Simulation summary

YMn2Ga5 (I4/mmm) was studied in DFT-r2SCAN, where its bulk modulus equals 83 GPa.